Calculated properties

Q: What does r²SCAN shifted to the HSE06 gap give for Gd2InSbO7 (Imma)?
A: The direct absorption edge (α = 1 μm⁻¹) is 4.71 eV, the theoretical E_onset − Eg is 0.76 eV, the direct absorption edge (α = 10 μm⁻¹) is 5.40 eV, the absorption coefficient at 589 nm from direct transitions is 0.00 per μm and the ideal solar cell efficiency η (thickness L = 0.5 μm, direct absorption) is 0.0 %.

Task: estimate the r2SCAN result for Ga₃SrBa (Cmcm).
Answer: modulus of rigidity (G) 18.0 GPa, modulus of elasticity 44.9 GPa, Poisson's ratio (μ) 0.25, density 4.84 g cm⁻³, incompressibility K 28.3 GPa and universal anisotropy factor AU 1.1

Q: What does r2SCAN give for PuBiCeO₂ (I4mm)?
A: The on-site magnetic moment m_Ce is 0.77 μ_B, the on-site magnetic moment m_Bi is -0.05 μ_B, the on-site magnetic moment m_Pu is 4.28 μ_B and the on-site magnetic moment m_O is -0.04 μ_B.

Task: estimate the r2SCAN result for Al₆Ni₅ (Immm).
Answer: average partial charge on nickel by Bader partitioning -2.14 e and average partial charge on aluminum by Bader partitioning 1.78 e

Q: What does r²SCAN shifted to the HSE06 gap give for Hg₂Na₂CsF₇ (I4/mmm)?
A: The long-wavelength index of refraction is 1.60, the ε_inf is 2.57, the 589 nm refractive index is 1.63, the optical birefringence (λ → ∞) is 0.017, the birefringence value (Δn) at λ = 589 nm is 0.021 and the constringence is 32.

Q: What does r²SCAN+rVV10 shifted to the HSE06 gap give for TcSe3O4 (Pm)?
A: The nb(589 nm) is 1.89, the index of refraction for 589 nm light polarized perpendicular to the bc-plane is 2.63 and the RI at 589 nm (along c) is 2.80.

Q: What does r2SCAN give for Ti4AuAlN2 (P-6m2) (remark: metallic, and in good metals electrons carry most of the heat)?
A: The K/G is 1.67, the P-wave velocity VP is 6.76 km s⁻¹, the transverse sound velocity is 3.90 km s⁻¹, the average speed of sound is 4.33 km s⁻¹, the Debye temperature θD is 546 K and the minimal lattice thermal conductivity (k_min) is 1.5 W m-1 K-1.

Q: What does r²SCAN+rVV10 give for In₃AsTe₃ (Cm)?
A: The electron DOS effective mass is 0.075 m₀, the effective density of states for electrons at T = 300 K is 5.2e+17 cm^-3, the energy of the next conduction band above the lowest one is 0.90 eV, the hole effective mass mh* is 0.49 m₀, the density of states effective mass of holes is 1.4 m₀ and the effective density of states in the valence band at 300 K is 4.1e+19 cm^-3.

Q: What does r²SCAN+rVV10 give for C₁₅H₁₆N₄O (P1̄)?
A: The ΔE_hull is 197 meV/atom, the cohesive energy Ec is 4.94 eV per atom and the density is 1.39 g cm⁻³.

Task: estimate the r2SCAN result for NiMg₃ (Pnma).
Answer: mean atomic volume 18.4 Å³ per atom

Task: estimate the r2SCAN result for BaRh3Pb6 (Cmcm).
Answer: average partial charge on barium by Bader partitioning 1.25 e, average partial charge on rhodium by Bader partitioning -0.55 e and average partial charge on lead by Bader partitioning 0.07 e

Q: What does r2SCAN give for Cr₄GeS₈ (F4̄3m)?
A: The closest Ge–S contact distance is 2.28 Å and the closest Cr–S contact distance is 2.32 Å.